With HSE06-D3(BJ)//r²SCAN+rVV10, we obtain for the reaction Zr* + 4 F* + 2 C2H6(g) → Zr vacancy + ZrF2(C2H5)2(g) + 2 HF(g) at a top Zr atom (originally bonded to 6 F) on a-ZrF4 (periodic surface cell, 1.39 nm² in area) (remark: r2SCAN+rVV10 missed its lab check on which materials etch; one site of one small amorphous model) an overall reaction energy per removed atom of 7.52 eV.

With HSE06-D3(BJ)//r²SCAN+rVV10, we obtain for the reaction Zr* + 4 F* + 2 HBr(g) → Zr vacancy + ZrF2Br2(g) + 2 HF(g) at a top Zr atom (originally bonded to 6 F; already out on the surface, 6.4 Å from its lattice site) on F-covered monoclinic ZrO2(-111), 18.0 F atoms/nm² (reconstructed surface, 1.33 nm² cell) (remark: r2SCAN+rVV10 missed its lab check on which materials etch; the surface has many rebuilt forms, and lower ones may exist; the surface is metastable, as it has a lower form) an overall reaction energy per removed atom of 2.70 eV.